Simulation summary

Calculations on the initial uptake of bis(cyclopentadienyl)ruthenium with no inhibitor on bare Ru(0001) versus β-Si3N4(0001) with 6.0 Si-H and 6.0 NH per nm² (precursor at 10 Pa) with transition-state theory on optB88-vdW//r2SCAN+rVV10 (no better than guessing on published processes) (remark: r2SCAN+rVV10 missed its lab check on sticking probabilities; first steps on ideal surfaces, not a film's selectivity; this approach missed its lab check on selectivity; uptake on H-terminated Si3N4 may be too low; uptake on Ru(0001) may be too high) yield a log10 of the uptake rate on Ru(0001) over that on H-terminated Si3N4 (150 °C) of 25.5, a log10 of the uptake rate on Ru(0001) over that on H-terminated Si3N4 (250 °C) of 21.4 and a log10 of the uptake rate on Ru(0001) over that on H-terminated Si3N4 (350 °C) of 18.6.